DFT results

At the r2SCAN ΔSCF on HSE06 geometries level, a Si atom (bonded to 1 F at 1.58 Å and 3 O at 1.60 to 1.62 Å; bonded to the added F; 3.6 Å into the amorphous SiO2 from the interface) at a Si dangling bond (backed by three O) with added F (charge 0; 3.9 Å into the amorphous SiO2 from the interface) in a stack of SiO2 on Si(001) (model 3) (remark: atoms' shifts narrowly missed their lab check; one small model of the interface; the frozen core made Si's shifts 12% too large in test molecules; includes this model's interface dipole) shows a Si 2p XPS chemical shift from the mean binding energy inside the defect-free silicon of 4.64 eV.